Calculated properties

rev-vdW-DF2//r2SCAN+rVV10 predicts that the reaction Sc(CH3CN)* + CH3CN(g) → Sc(CH3CN)2* at a top Sc atom (originally bonded to 5 F) on ScF3(100) at its fivefold site (1.62 nm² cell) (remark: not checked against measurements; a state may be metastable; includes a rearrangement of the surface) has a reaction energy of the ligand's uptake of -0.31 eV.
r2SCAN+rVV10 predicts that CF$_{2}$ on the 2×1 Ge(100) surface, each dimer half SH- and half H-terminated, with the SH ends all on one side of the row (molecularly adsorbed at 0.78 per nm²) (remark: not checked against measurements; at best metastable, as a reacted form is lower in r2SCAN+rVV10) has an adsorption energy (negative if bound) of -0.26 eV.
HSE06 hybrid DFT gives a magnesium–nitrogen defect pair (Mg$_{\mathrm{Si}}$–N$_{\mathrm{C}}$) in 4H-silicon carbide (most stable configuration of each charge state) (remark: not checked against measurements) a lowest principal value of the elastic dipole (positive if it expands the crystal) (charge 0) of 2.4 eV, a middle principal value of the elastic dipole (positive if it expands the crystal) (charge 0) of 5.7 eV and a highest principal value of the elastic dipole (positive if it expands the crystal) (charge 0) of 10.5 eV.
DFT (PBEsol) gives diffusion of the interstitial Cu along the (0001) twin boundary in WC-type TaN (remark: not checked against measurements) a migration barrier (along [11-20]) of 4.11 eV and a migration barrier (along [-1100]) of 4.11 eV.
r2SCAN+rVV10//rev-vdW-DF2 gives the elementary step Si$_{3}$H$_{8}$(ads) + I(ads) → SiH$_{3}$SiH$_{2}$SiH$_{2}$(ads) + HI(ads) on Si-terminated TaSi$_{2}$(10$\bar{1}$2) at a precoverage of 6.5 I nm⁻² (periodic surface cell of 1.53 square nanometres) (remark: not checked against measurements; the surface itself rearranges; an adsorbed state may be short-lived; it may split as it lands; the search may have missed a lower arrangement of the layer) a reaction energy (each species adsorbed separately) of 0.90 eV.
r2SCAN meta-GGA predicts that O diffusion along the coincidence interface of Mo(110) with N-terminated wurtzite AlN(000-1) (lattices matched 6:5 by surface cells, in-plane rotation 19.5°, AlN lattice strained to fit by 1.4% and -0.6%) (remark: this method missed its lab check; an idealized interface; the path in the bulk is nearly flat, and its top is unsure) has an activation energy in the easiest direction minus the bulk's of 2.13 eV and an activation energy in the easiest direction minus the bulk's, plus the segregation energy of -0.36 eV.
r2SCAN on HSE06 geometries gives mercury replacing aluminum (Hg$_{\mathrm{Al}}$) in sapphire (alumina) (charge +2, spin 1/2, about C1 symmetry, nucleus: O with 3 Al at 1.89 to 2.02 Å and 1 Hg at 2.00 Å, 2.82 Å from the atom with the most spin) a quadrupole coupling eQVzz/h of ¹⁷O of -9.66 MHz and a net spin on the atom (in its Voronoi cell) of 0.038 electrons.
PBEsol (partly with r2SCAN force constants) + T-matrix gives potassium replacing gallium (K$_{\mathrm{Ga}}$) in wurtzite gallium nitride (q = -2) (remark: not checked against measurements; the defect's scattering is probably a little low; a charged defect's resonance can depend on the cell's size) a lowest resonant phonon-scattering frequency (sharp or broad, from the scattering phase shifts) of 2.6 THz.
r2SCAN+rVV10//rev-vdW-DF2 predicts that Al–Cl scission in adsorbed Al(CH$_{3}$CH(CH$_{2}$)CH$_{3}$)3Cl yielding surface-bound Al(CH$_{3}$CH(CH$_{2}$)CH$_{3}$)3 and Cl fragments on Al/Ru-terminated RuAl(110) (remark: the same calculation in rev-vdW-DF2 missed its lab check; the barrier may be too low, as DFT didn't follow the whole path; the slab's lower magnetic state isn't used) has an activation barrier from the adsorbed reactant of 0.41 eV.
ωB97X-D3(BJ) gives the gas-phase abstraction Ti(N(CH3)2)2Cl2 + OH → Ti(CH3NCH2)(N(CH3)2)Cl2 + H2O an activation entropy at 298 K and 1 bar (from separated reactants, doublet path) of -161.4 J/(mol K) and a zero-point contribution to the activation enthalpy (from separated reactants, doublet path) of -1.3 kJ/mol.
r2SCAN+rVV10 predicts that the ligand transfer F* + HBr → Br* + HF, which hands Br to a top Mg atom (originally bonded to 5 F) on MgF$_{2}$(110) slab (in-plane supercell area: 1.58 nm2) (remark: the ligand ends on another atom) has a Br-Mg distance in the product between the atoms that were meant to bond of 3.91 Å.
HSE06 hybrid DFT predicts that a scandium–yttrium defect pair (Sc$_{\mathrm{Al}}$–Y$_{\mathrm{Al}}$) in wurtzite aluminum nitride (charge -1, spin 1/2, about C1 symmetry, nucleus: Al with 4 N at 1.86 to 1.93 Å, 3.04 Å from the atom with the most spin) (remark: the isotropic part lacks core polarization) has a principal ²⁷Al hyperfine value (smallest in size) of 2.98 MHz, a principal ²⁷Al hyperfine value (middle in size) of 3.04 MHz and a principal ²⁷Al hyperfine value (largest in size) of 24.1 MHz.
HISS predicts that C at an interstitial site near the interface between (0001)-oriented 4H-SiC and its Al$_{2}$O$_{3}$ overlayer (a-Al$_{2}$O$_{3}$ on 4H-SiC(0001), Si face, interface 1, 3.1 Å into the Al$_{2}$O$_{3}$, neighbours 1 Al, 2 O at q = +2, 4 Al at q = -4) (remark: one site in one model; a metastable level in HSE06; the same calculation in HSE06 missed its lab check) has a transition level above valence band of 4H-SiC (0/-1) of 2.13 eV.
r2SCAN meta-GGA predicts that a magnesium–hydrogen defect pair (Mg$_{\mathrm{In}}$–H$_{\mathrm{i}}$) in zinc blende indium phosphide (F$\bar{4}$3m, #216) (charge 0, C3v symmetry, local vibrational mode: the 7th highest of 8, in a phonon gap) (remark: its lab check passed, but had no case like this; the cell may be too small) has a harmonic wavenumber of 232 cm-1 and a harmonic wavenumber (²⁶Mg in place of ²⁴Mg at the defect's Mg) of 231 cm-1.
r2SCAN+rVV10//rev-vdW-DF2 gives HI on Al/Cu-terminated θ-CuAl$_{2}$(101) (remark: the same calculation in rev-vdW-DF2 missed its lab check on binding energies; some starts fell apart, so it may be short-lived) a harmonic free energy of adsorption at 10 Pa (200 °C) of 0.74 eV, a harmonic free energy of adsorption at 10 Pa (300 °C) of 0.95 eV and a harmonic free energy of adsorption at 10 Pa (400 °C) of 1.15 eV.
HSE06 on r2SCAN geometries predicts that an In atom (neighbours O at 2.13, 2.18, 2.22, 2.25 and 2.41 Å; H at 1.90 Å; nearest metal Zn at 3.20 Å; 1.9 Å from the defect) at interstitial H (charge -1; as H on metal; nearest metals In at 1.9 Å, In at 2.0 Å, Ga at 3.0 Å, Ga at 3.2 Å and In at 3.4 Å) in amorphous InGaZnO_x (In/Ga/Zn molar ratio 2/3/1) (remark: such values missed their lab check, which had only other elements; a learned potential made the glass; the structure isn't a minimum in HSE06; usually not the lowest form at this charge) has a quadrupole coupling C_Q of ¹¹⁵In of -245 MHz and a field-gradient asymmetry η of 0.64.